Computed values

formula  system  functional  remark  mean distance from S to 3 Ga neighbours (for the defect's S, 64-site cell, one k-point) [Å]
GaAs  Sn–S defect pair (Sn_Ga–S_As), trigonal C_3v center, charge q = 0  HSE06 at r2SCAN's lattice  the structure may be metastable in r2SCAN  2.363